DFT results

Formula & Case & Method & Remark & Result \\
\hline
Cd + W system (two neutral atoms in free space) & lowest state found, φ defined by V(r) = (Z_1Z_2e²/4πε_0r)φ(r) & scalar-relativistic r²SCAN & not checked against measurements & screening function (0.4 Å apart) 0.0620; screening function (0.45 Å apart) 0.0481; screening function (0.5 Å apart) 0.0379; screening function (0.6 Å apart) 0.0246; screening function (0.7 Å apart) 0.0165; screening function (0.8 Å apart) 0.0110 \\
H located at the Σ5 (001) twist grain boundary of fcc Cu & A = 0.64 nm² per solute & DFT (PBEsol) & only its sign in r2SCAN was checked against measurements & Rice-Wang change in the work of separation per solute atom (negative if embrittling) (solute at its most stable site on either fracture surface) -0.48 eV \\